Computed values

Al4S3Se (P3m1) was studied in PBEsol+D3(BJ) (remark: doubtful: it includes the strain energy of another functional's geometry), where its ΔH_f equals -0.83 eV/atom. NbP2Ta (P-6m2) (uniaxial strain ε = -2% along [1-100]) was studied in DFT (PBE), where its strain averaged over the two transverse directions equals 0.528 %. Within DFT (PBE), Co7Fe8Ni (P4/mmm) is found to have an atomic volume of 11.5 Å^3/atom. Within DFT (PBEsol), TeSe (Imma) is found to have an atomic volume of 26.6 Å^3/atom.